| Formula | Case | Theory | Remark | Result |
|---|---|---|---|---|
| reaction SiH$_{3}$Cl* → SiH$_{3}$* + Cl* on Ni/Si-terminated NiSi(111) with 1.9 dmap (1-dimethylamino-2-propoxide) per nm² preadsorbed | 1.54 nm² cell, dmap: 1-dimethylamino-2-propoxide | harmonic transition-state theory on r2SCAN+rVV10//rev-vdW-DF2 | the same calculation in rev-vdW-DF2 missed its lab check on clean surfaces' barriers; the layer has a lower arrangement that the search missed; the barrier may be too low, as DFT didn't follow the whole path | base-10 logarithm of the forward reaction rate constant in s⁻¹ at 200 °C 11.2; base-10 logarithm of the forward reaction rate constant in s⁻¹ at 300 °C 11.4; base-10 logarithm of the forward reaction rate constant in s⁻¹ at 400 °C 11.5; log10 of the reverse rate constant in s⁻¹ at 300 °C, per site at unit coverages 1.3; log10 γ (reaction probability per gas-phase collision with the surface, no blocking by the layer, 300 °C) 0.0 |
| an extra Pt atom in amorphous Si2N2O | charge 0, mean over cells' lowest sites | DD-PBE0 on r2SCAN geometries | not checked against measurements; a learned potential made the glass; the guest binds to a flaw of the glass in some cells | E$_{sol}$ (ref. free Pt atom) -3.47 eV |